Computed values

hexagonal Ga2AlN3 (gallium aluminum nitride) (space group P6_3mc, no. 186), neutral interstitial fluorine, 36 atoms per supercell, pure elements as reference / LDA (remark: doubtful: it includes the strain energy of another functional's geometry) / ΔEf: -0.06 eV